crystal  symmetry  system  method  remark  result
monoclinic AlNbO₄  C2/m, #12  H interstitial defect (Hᵢ), at the chemical potential limit most favorable to the defect  r²SCAN with HSE06 band edges  -  formation energy (charge +1, Fermi level at VBM) -2.41 eV; formation energy (charge 0, Fermi level at VBM) 1.50 eV; formation energy (charge -1, Fermi level at VBM) 6.08 eV
Heusler MnRu₂Si(100) slab  -  outermost layer 2 Ru, subsurface MnSi  DFT-r2SCAN  -  work function Φ 4.12 eV
trigonal BaF₆Mn₂(101̄0) slab  P3̄1m, #162  outermost layer 2 F, subsurface Mn  r²SCAN+U  -  site-projected magnetic moment of the outermost Mn atoms 3.96 μ_B
hexagonal S₂W  P6₃/mmc, #194  -  r²SCAN+rVV10  -  exfoliation energy 20.7 meV Å⁻²; E_exf 60 meV/atom; exfoliation energy relative to a lower-energy bulk stacking 22.8 meV Å⁻²; monolayer IP 5.96 eV
monoclinic O₂Zr  -  interstitial Ti (Tiᵢ) diffusion, doubly positive  DFT-r2SCAN  If the spin changes on the way, to 2 unpaired electrons, the barrier in HSE06 could be as low as 2.35 eV; this method missed its lab check  [1 0 1] migration barrier 2.60 eV
orthorhombic ClOSc  Pmmn, #59  substitutional Mg on the Sc site (Mg_Sc)  r²SCAN+rVV10 with HSE06 band edges  further charges may be stable  trap level Et − Ev (-/0) 1.28 eV; trap depth Ec − Et (-/0) 4.72 eV
monoclinic ordered Hf₀.₅Zr₀.₅O₂  Pc, #7  Sc-Sr pair (Sc_Hf–Sr_Hf), ordered mixed crystal  DFT-HSE06  -  binding energy of the complex for EF = Ev + Eg/2 (positive = bound) -0.26 eV; binding energy of the complex for n-type limit, EF = Ec (positive = bound) -0.26 eV; binding energy of the complex for neutral defects (positive = bound) 0.71 eV
diamond cubic Si  Fd3̄m, #227  Sn-Cl pair (Sn_Si–Clᵢ)  DFT-HSE06  Sn_Si–Cl_i(+1) is lower with its parts further apart  net spin moment at charge +1 0 μ_B
olivine-type GeMg₂Se₄  -  antisite Ge on the Se sublattice (Ge_Se), 8d: 0.17, 0.52, 0.25  DD-RSH-CAM  further charges may be stable  trap level Et − Ev (-/0) 2.39 eV; trap depth Ec − Et (-/0) 0.54 eV; trap level Et − Ev (2-/-) 2.47 eV; trap depth Ec − Et (2-/-) 0.46 eV
Na3Ca3GaP4  P63mc  (11-20) surface, ending in Na (out of NaCaP) over CaP (out of NaCaP) and NaCaGaP2, from the bulk band edges  DFT-r2SCAN  -  ionisation energy 2.53 eV
Al7C3N3  P63mc  neutral N vacancy, site 2b at 1/3 2/3 0.98, N-rich  DFT-r2SCAN  -  defect formation enthalpy ΔHf 4.38 eV
C15 Laves phase BaPd2  Fd-3m  (100) surface, ending in half a plane of Ba over 2 Pd  DFT-r2SCAN  -  work function Φ 2.74 eV